Simulation summary

Compound & Symmetry & experiment & Theory & Result \\
\hline
manganese(III) oxide (Mn$_{2}$O$_{3}$) & I4/m, no. 87 & Mn2O3 (ζ, perovskite, P-1): band gap = 0.45 eV (direct) & r²SCAN & calculated band-gap energy 0.5 eV \\
PtNi$_{2}$SrO$_{6}$ & C2, no. 5 & - & r²SCAN & calculated band-gap energy 0.8 eV \\
cesium tin(IV) iodide double perovskite & - & - & HSE06 & calculated band-gap energy 1.0 eV \\
ReNiBiO$_{6}$ & P2$_{1}$, no. 4 & - & r²SCAN & enthalpy of formation -1.5 eV/atom \\
LuCo2P2 & I4/mmm & - & r²SCAN & enthalpy of formation -1.0 eV/atom \\
tellurium tetrabromide (TeBr$_{4}$) & I$\bar{4}$3m, no. 217 & TeBr4 (C2/c): formation enthalpy = -190.4 kJ/mol (298.15 K) & r2SCAN+D4 & enthalpy of formation -0.4 eV/atom \\
NaAgBr3 & P21/c & - & r²SCAN & cell volume per atom 28 Å³ per atom \\
Fe2O3 & C2/m & Fe2O3 (α, corundum, R-3c): ordered moment = 5 μB (for Fe, approximate, neutron diffraction); Fe2O3 (γ, inverse spinel, Fd-3m): saturation magnetisation = 0.519 T & r²SCAN & maximum on-site magnetic moment 3.73 μB; magnetic polarization J 0.00 T; energy change from FM to the most stable non-FM ordering -388.1 meV per magnetic atom \\
LuRbCs$_{2}$Cl$_{6}$ & Fm$\bar{3}$m, no. 225 & - & HSE06 & calculated band-gap energy 6.3 eV \\
Y$_{2}$LaC$_{4}$S & Immm, no. 71 & - & r²SCAN & cell volume per atom 17 Å³ per atom \\
PdMnO$_{3}$ & R$\bar{3}$, no. 148 & - & r2SCAN+U & crystal density 6.54 g cm⁻³; energy above the convex hull of competing phases 154 meV atom⁻¹ \\
NaFe11O16 & P1 & - & r2SCAN+U & calculated band-gap energy 0.9 eV \\